{"compound": "wurtzite GaN", "space_group": "P63mc", "system": "Fe on Ga's site next to interstitial Li, charge 0, Cs symmetry", "method": "DFT-r2SCAN", "average distance between the defect Li atom and 2 neighboring N atoms [Å]": 1.880, "total spin magnetic moment [μB]": 4}